DFT results

Within HISS, interstitial H near the interface of Si0.5Ge0.5 on Si(001) with the Si0.5Ge0.5 coherently strained (4.1 Å into Si from interface 1, 2 Si bonds at q = +1, 1 Si bonds at q = -1) (remark: one site in one model; the same calculation in HSE06 missed its lab check) is found to have an E(+1/-1) − EV, with EV of Si0.5Ge0.5 of 0.51 eV.
an O vacancy with added N near the interface of SiO2 on Si0.5Ge0.5(001) strained to Si (0.3 Å into the Si0.5Ge0.5 from interface 1) was studied in r²SCAN (remark: one site in one model; one charge is only metastable; the same calculation in HSE06 missed its lab check), where its E(0/-1) − EV, with EV of Si0.5Ge0.5 equals -0.35 eV.